an unsupported 6-cation-layer HfO2 (100) slab cleaved from the monoclinic P21/c phase (O-to-N exchange at 3:2, 1× per face per 27 Å² cell) was studied in one-shot HSE06 on r2SCAN+rVV10 orbitals and geometries (remark: not checked against measurements; the k-mesh can miss a band edge), where its E_vac − E_CBM(bulk) at the surface with the higher vacuum level equals 1.06 eV and its Eea relative to the bulk conduction-band edge (face with the lower vacuum energy) equals 0.95 eV.
an unsupported 10-cation-layer Hf0.5Zr0.5O2 (111) slab cleaved from the monoclinic P21/c phase (plane-by-plane Hf/Zr ordering, uncovered surfaces) was studied in r2SCAN+rVV10 (remark: not checked against measurements; the k-mesh can miss a band edge), where its E_vac − E_CBM(bulk) at the surface with the higher vacuum level equals 3.07 eV and its Eea relative to the bulk conduction-band edge (face with the lower vacuum energy) equals 3.02 eV.
an unsupported 8-cation-layer ZrO2 (001) slab cleaved from the monoclinic P21/c phase (27 Å² surface cell, 2 × (one O swapped for 2 F) on each of the top and bottom faces) was studied in r2SCAN+rVV10 (remark: not checked against measurements; the k-mesh can miss a band edge), where its electron affinity measured from the bulk EC to the mean of the two surface vacuum levels equals 5.20 eV.